According to RPBE on rescaled r²SCAN geometries, a freestanding [111]-oriented nanowire, 1.49 nm in diameter, of cubic nickel monoaluminide in Pm$\bar{3}$m (wire stoichiometry Al$_{37}$Ni$_{37}$, 74 atoms in the 1D unit cell, temperature 300 K, axial current flow) (remark: not checked against measurements) has a conductance in the ballistic limit of 21.5 G₀, an area-normalized ballistic conductance of 0.916 ×10¹⁵ S/m², a ballistic conductance per area normalized to the bulk value of 0.876 and a fraction of bulk conductivity at the same constant scattering time of 0.612. At the r2SCAN level, a freestanding [0001]-oriented nanowire, 0.62 nm in diameter, of hexagonal tantalum mononitride in P$\bar{6}$m2 (wire stoichiometry Ta$_4$N$_4$, 8 atoms in the 1D unit cell, temperature 300 K, axial current flow) (remark: not checked against measurements; partly reconstructed from the ideal cut; magnetic here, unlike the bulk, perhaps spuriously) shows a ballistic conductance for a Fermi level shift of -0.2 eV of 2.03 G₀, a ballistic conductance for a Fermi level shift of -0.1 eV of 2.00 G₀, a ballistic conductance for a Fermi level shift of +0.1 eV of 2.03 G₀ and a ballistic conductance for a Fermi level shift of +0.2 eV of 2.82 G₀. According to r2SCAN, a freestanding [110]-oriented nanowire, 0.61 nm in diameter, of cubic PtAl in P2$_1$3 (wire stoichiometry Al$_7$Pt$_7$, 14 atoms in the 1D unit cell, temperature 300 K, axial current flow) (remark: not checked against measurements; partly reconstructed from the ideal cut) has a ballistic conductance for a Fermi level shift of -0.2 eV of 2.81 G₀, a ballistic conductance for a Fermi level shift of -0.1 eV of 1.82 G₀, a ballistic conductance for a Fermi level shift of +0.1 eV of 1.39 G₀ and a ballistic conductance for a Fermi level shift of +0.2 eV of 3.06 G₀. At the RPBE on rescaled r²SCAN geometries level, a free-standing 1.7 nm diameter [100] nanowire of W in Im-3m (45 atoms per repeat, 300 K, current along the wire) (remark: not checked against measurements; the k-mesh may miscount a channel) shows a ballistic conductance for a Fermi level shift of -0.2 eV of 20.6 G₀, a ballistic conductance for a Fermi level shift of -0.1 eV of 22.6 G₀, a ballistic conductance for a Fermi level shift of +0.1 eV of 25.9 G₀ and a ballistic conductance for a Fermi level shift of +0.2 eV of 25.6 G₀. At the PBEsol on rescaled r²SCAN geometries level, a freestanding [100]-oriented nanowire, 0.46 nm in diameter, of tetragonal dimolybdenum nitride in I4$_1$/amd (wire stoichiometry Mo$_4$N$_2$, 6 atoms in the 1D unit cell, temperature 300 K, axial current flow) (remark: not checked against measurements; run without spin, though it may be magnetic) shows a conductance in the ballistic limit of 2.21 G₀, an area-normalized ballistic conductance of 1.03 ×10¹⁵ S/m², a ballistic conductance per area normalized to the bulk value of 1.08 and a fraction of bulk conductivity at the same constant scattering time of 1.11. At the RPBE on rescaled r²SCAN geometries level, a freestanding [100]-oriented nanowire, 1.84 nm in diameter, of cubic rhodium aluminide in Pm$\bar{3}$m (wire stoichiometry Al$_{30}$Rh$_{30}$, 60 atoms in the 1D unit cell, temperature 300 K, axial current flow) (remark: not checked against measurements) shows a conductance in the ballistic limit of 14.6 G₀, an area-normalized ballistic conductance of 0.414 ×10¹⁵ S/m², a ballistic conductance per area normalized to the bulk value of 0.864 and a fraction of bulk conductivity at the same constant scattering time of 0.776. At the r2SCAN level, a freestanding [2$\bar{1}$$\bar{1}$0]-oriented nanowire, 0.81 nm in diameter, of hexagonal osmium in P6$_3$/mmc (10-atom repeat unit, axial transport at 300 K) (remark: not checked against measurements; magnetic here, unlike the bulk, perhaps spuriously; functionals differ widely on its moments; its moments gain little, and may vanish with more k-points) shows a ballistic conductance for a Fermi level shift of -0.2 eV of 8.82 G₀, a ballistic conductance for a Fermi level shift of -0.1 eV of 9.17 G₀, a ballistic conductance for a Fermi level shift of +0.1 eV of 11.0 G₀ and a ballistic conductance for a Fermi level shift of +0.2 eV of 10.1 G₀. According to RPBE on rescaled PBEsol geometries, a freestanding [100]-oriented nanowire, 1.01 nm in diameter, of cubic platinum in Fm$\bar{3}$m (21-atom repeat unit, axial transport at 300 K) (remark: not checked against measurements) has a conductance in the ballistic limit of 12.5 G₀, an area-normalized ballistic conductance of 1.16 ×10¹⁵ S/m², a ballistic conductance per area normalized to the bulk value of 0.561 and a fraction of bulk conductivity at the same constant scattering time of 0.306. According to r2SCAN, a freestanding [110]-oriented nanowire, 1.21 nm in diameter, of cubic IrAl in Pm$\bar{3}$m (wire stoichiometry Al$_{18}$Ir$_{18}$, 36 atoms in the 1D unit cell, temperature 300 K, axial current flow) (remark: not checked against measurements; magnetic here, unlike the bulk, perhaps spuriously; functionals differ widely on its moments) has a conductance in the ballistic limit of 8.19 G₀, an area-normalized ballistic conductance of 0.556 ×10¹⁵ S/m², a ballistic conductance per area normalized to the bulk value of 1.82, a fraction of bulk conductivity at the same constant scattering time of 1.05 and a G↑/(G↑ + G↓) in the ballistic limit (↑ = majority spin) of 43 %. According to PBEsol + non-self-consistent spin-orbit coupling on rescaled r²SCAN geometries, a free-standing 0.43 nm diameter [2-1-10] nanowire of WC in P-6m2 (4 atoms per repeat, as W2C2, 300 K, current along the wire) (remark: not checked against measurements; partly reconstructed from the ideal cut) has a ballistic conductance for a Fermi level shift of -0.2 eV of 2.01 G₀, a ballistic conductance for a Fermi level shift of -0.1 eV of 2.51 G₀, a ballistic conductance for a Fermi level shift of +0.1 eV of 3.00 G₀ and a ballistic conductance for a Fermi level shift of +0.2 eV of 2.98 G₀. According to PBEsol on rescaled r²SCAN geometries, a freestanding [110]-oriented nanowire, 0.93 nm in diameter, of tetragonal niobium phosphide in I4$_1$md (wire stoichiometry Nb$_{10}$P$_{10}$, 20 atoms in the 1D unit cell, temperature 300 K, axial current flow) (remark: not checked against measurements; partly reconstructed from the ideal cut; functionals differ widely on its moments; the k-mesh may miscount a channel) has a ballistic conductance for a Fermi level shift of -0.2 eV of 3.79 G₀, a ballistic conductance for a Fermi level shift of -0.1 eV of 3.45 G₀, a ballistic conductance for a Fermi level shift of +0.1 eV of 4.39 G₀ and a ballistic conductance for a Fermi level shift of +0.2 eV of 3.22 G₀. At the r2SCAN level, a free-standing 0.95 nm diameter [100] nanowire of IrSi in Pnma (28 atoms per repeat, as Ir14Si14, 300 K, current along the wire) (remark: not checked against measurements) shows a conductance in the ballistic limit of 2.20 G₀, an area-normalized ballistic conductance of 0.238 ×10¹⁵ S/m², a ballistic conductance per area normalized to the bulk value of 1.26 and a fraction of bulk conductivity at the same constant scattering time of 0.955. According to PBEsol on rescaled r²SCAN geometries, a freestanding [100]-oriented nanowire, 0.83 nm in diameter, of cubic rhodium metal in Fm$\bar{3}$m (15-atom repeat unit, axial transport at 300 K) (remark: not checked against measurements; functionals differ widely on its moments) has a conductance in the ballistic limit of 8.37 G₀, an area-normalized ballistic conductance of 1.21 ×10¹⁵ S/m², a ballistic conductance per area normalized to the bulk value of 0.505, a fraction of bulk conductivity at the same constant scattering time of 0.145 and a G↑/(G↑ + G↓) in the ballistic limit (↑ = majority spin) of 44 %. At the r²SCAN on rescaled PBEsol geometries level, a freestanding [2$\bar{1}$$\bar{1}$0]-oriented nanowire, 0.87 nm in diameter, of hexagonal cobalt in P6$_3$/mmc (14-atom repeat unit, axial transport at 300 K) (remark: not checked against measurements) shows a conductance in the ballistic limit of 10.8 G₀, an area-normalized ballistic conductance of 1.40 ×10¹⁵ S/m², a ballistic conductance per area normalized to the bulk value of 1.32, a fraction of bulk conductivity at the same constant scattering time of 1.32 and a G↑/(G↑ + G↓) in the ballistic limit (↑ = majority spin) of 46 %. According to PBEsol + non-self-consistent spin-orbit coupling on rescaled r²SCAN geometries, a freestanding [0001]-oriented nanowire, 0.56 nm in diameter, of hexagonal palladium silicide in P$\bar{6}$2m (wire stoichiometry Pd$_4$Si$_2$, 6 atoms in the 1D unit cell, temperature 300 K, axial current flow) (remark: not checked against measurements; partly reconstructed from the ideal cut) has a ballistic conductance for a Fermi level shift of -0.2 eV of 3.99 G₀, a ballistic conductance for a Fermi level shift of -0.1 eV of 4.02 G₀, a ballistic conductance for a Fermi level shift of +0.1 eV of 4.98 G₀ and a ballistic conductance for a Fermi level shift of +0.2 eV of 5.08 G₀. According to RPBE on rescaled r²SCAN geometries, a freestanding [110]-oriented nanowire, 0.63 nm in diameter, of cubic niobium metal in Im$\bar{3}$m (8-atom repeat unit, axial transport at 300 K) (remark: not checked against measurements; very sensitive to the Fermi level) has a conductance in the ballistic limit of 2.69 G₀, an area-normalized ballistic conductance of 0.662 ×10¹⁵ S/m², a ballistic conductance per area normalized to the bulk value of 0.361 and a fraction of bulk conductivity at the same constant scattering time of 0.213. According to PBEsol on rescaled r²SCAN geometries, a freestanding [100]-oriented nanowire, 2.11 nm in diameter, of cubic aluminum in Fm$\bar{3}$m (88-atom repeat unit, axial transport at 300 K) (remark: not checked against measurements; the k-mesh may miscount a channel) has a ballistic conductance for a Fermi level shift of -0.2 eV of 51.2 G₀, a ballistic conductance for a Fermi level shift of -0.1 eV of 53.3 G₀, a ballistic conductance for a Fermi level shift of +0.1 eV of 46.6 G₀ and a ballistic conductance for a Fermi level shift of +0.2 eV of 46.0 G₀. According to RPBE on rescaled r²SCAN geometries, a freestanding [010]-oriented nanowire, 0.95 nm in diameter, of orthorhombic titanium disilicide in Fddd (bulk lattice parameters ordered a < b < c, periodic unit Ti$_{14}$Si$_{28}$ with 42 atoms, at 300 K, I ∥ wire axis) (remark: not checked against measurements; partly reconstructed from the ideal cut) has a ballistic conductance for a Fermi level shift of -0.2 eV of 2.66 G₀, a ballistic conductance for a Fermi level shift of -0.1 eV of 2.92 G₀, a ballistic conductance for a Fermi level shift of +0.1 eV of 3.41 G₀ and a ballistic conductance for a Fermi level shift of +0.2 eV of 2.81 G₀. At the r2SCAN level, a free-standing 0.96 nm diameter [001] nanowire of CuAl2 in I4/mcm (24 atoms per repeat, as Al16Cu8, 300 K, current along the wire) (remark: not checked against measurements; partly reconstructed from the ideal cut; very sensitive to the Fermi level) shows a ballistic conductance for a Fermi level shift of -0.2 eV of 4.24 G₀, a ballistic conductance for a Fermi level shift of -0.1 eV of 5.64 G₀, a ballistic conductance for a Fermi level shift of +0.1 eV of 2.55 G₀ and a ballistic conductance for a Fermi level shift of +0.2 eV of 2.69 G₀. According to RPBE on rescaled r²SCAN geometries, a free-standing 1.31 nm diameter [111] nanowire of Al3Sc in Pm-3m (56 atoms per repeat, as Al42Sc14, 300 K, current along the wire) (remark: not checked against measurements) has a ballistic conductance for a Fermi level shift of -0.2 eV of 4.36 G₀, a ballistic conductance for a Fermi level shift of -0.1 eV of 4.44 G₀, a ballistic conductance for a Fermi level shift of +0.1 eV of 3.11 G₀ and a ballistic conductance for a Fermi level shift of +0.2 eV of 2.17 G₀. At the r2SCAN level, a freestanding [100]-oriented nanowire, 0.48 nm in diameter, of cubic titanium mononitride in Fm$\bar{3}$m (wire stoichiometry Ti$_4$N$_4$, 8 atoms in the 1D unit cell, temperature 300 K, axial current flow) (remark: not checked against measurements) shows a ballistic conductance for a Fermi level shift of -0.2 eV of 3.00 G₀, a ballistic conductance for a Fermi level shift of -0.1 eV of 3.00 G₀, a ballistic conductance for a Fermi level shift of +0.1 eV of 3.00 G₀ and a ballistic conductance for a Fermi level shift of +0.2 eV of 3.09 G₀. At the PBEsol on rescaled r²SCAN geometries level, a freestanding [100]-oriented nanowire, 1.84 nm in diameter, of cubic ruthenium aluminide in Pm$\bar{3}$m (wire stoichiometry Al$_{30}$Ru$_{30}$, 60 atoms in the 1D unit cell, temperature 300 K, axial current flow) (remark: not checked against measurements; functionals differ widely on its moments; the k-mesh may miscount a channel) shows a ballistic conductance for a Fermi level shift of -0.2 eV of 37.1 G₀, a ballistic conductance for a Fermi level shift of -0.1 eV of 36.6 G₀, a ballistic conductance for a Fermi level shift of +0.1 eV of 36.0 G₀ and a ballistic conductance for a Fermi level shift of +0.2 eV of 34.8 G₀. According to r2SCAN, a freestanding [110]-oriented nanowire, 1.24 nm in diameter, of tetragonal tantalum phosphide in I4$_1$md (wire stoichiometry Ta$_{18}$P$_{18}$, 36 atoms in the 1D unit cell, temperature 300 K, axial current flow) (remark: not checked against measurements; partly reconstructed from the ideal cut; the k-mesh may miscount a channel) has a conductance in the ballistic limit of 4.48 G₀, an area-normalized ballistic conductance of 0.288 ×10¹⁵ S/m², a ballistic conductance per area normalized to the bulk value of 5.33 and a fraction of bulk conductivity at the same constant scattering time of 2.68. According to RPBE on rescaled r²SCAN geometries, a freestanding [001]-oriented nanowire, 0.74 nm in diameter, of orthorhombic nickel monosilicide in Pnma (wire stoichiometry Ni$_{10}$Si$_{10}$, 20 atoms in the 1D unit cell, temperature 300 K, axial current flow) (remark: not checked against measurements; partly reconstructed from the ideal cut; very sensitive to the Fermi level) has a ballistic conductance for a Fermi level shift of -0.2 eV of 1.60 G₀, a ballistic conductance for a Fermi level shift of -0.1 eV of 1.53 G₀, a ballistic conductance for a Fermi level shift of +0.1 eV of 3.89 G₀ and a ballistic conductance for a Fermi level shift of +0.2 eV of 3.11 G₀.